Calculated properties

Calculations on a (11-20)-oriented Ba₂AuO₂Br surface in R-3m (6.4 Å thin film) with SCAN+rVV10 yield an electron affinity of 1.61 eV.
With HSE06, we obtain for a (010)-oriented SrN₆ surface in Fddd (5.7 Å thin film) an electron affinity of 1.31 eV.
With BLYP, we obtain for a (100)-oriented matlockite-type BaFI surface (9.2 Å thin film) an electron affinity of 1.33 eV.
Calculations on a (100)-oriented K₂AgVSe₄ surface in Fddd (4.4 Å thin film) with HISS yield an electron affinity of 3.66 eV.